We ran HSE on Si<sub>Hf</sub>–V<sub>O</sub> in orthorhombic HfO<sub>2</sub> (Pca2<sub>1</sub>, orthorhombic) (charge -3, spin 1/2, on the O site with 3 Hf at a mean 2.10 Å, about C1 symmetry, nucleus: O with 3 Hf at 2.06 to 2.11 Å, 2.93 Å from the atom with the most spin) (remark: the electron may be partly the host's own) and found that its isotropic ¹⁷O HFCC is -15.9 MHz, its A<sub>dip</sub>(¹⁷O) (A∥ = A<sub>iso</sub> + 2A_dip) is -1.40 MHz, its spin-up minus spin-down electron count in the atom's Voronoi cell is 0.022 electrons, its integrated s spin density inside the atomic PAW sphere is 0.002 electrons and its PAW-sphere p spin population of the atom is 0.006 electrons.